formula  symmetry  theory  remark  formation energy [eV atom⁻¹]
RuFeO3  R3c, No. 161  r2SCAN  doubtful: it includes the strain energy of another functional's geometry  -1.18
InSc2Ni  P4/mmm, No. 123  HSE06  doubtful: it includes the strain energy of another functional's geometry  -0.55
ScZn4As2  P42/mnm  optPBE-vdW  -  -0.13
Ti2RhAl3  Cmmm, No. 65  PBEsol  -  -0.58
In9SnBi2  P4/mmm, No. 123  LDA  doubtful: it includes the strain energy of another functional's geometry  0.03
Ba2PdAu3Ga4  P-4m2, No. 115  r2SCAN  -  -0.66
Cs2RbAgF6  Fm-3m  MS-B86bl  -  -1.97
SrPdCl6  R-3, No. 148  LDA  -  -1.36
Sc2Si4O11  P-1, No. 2  SevenNet-l3i5+D3(BJ) (machine-learned potential)  -  -2.93
InAu2Sb  P4/mmm  PBEsol  -  -0.11
LaAgGa2Al  I-4m2, No. 119  BEEF-vdW  -  -0.48
CClN  Imm2, No. 44  rVV10  -  0.24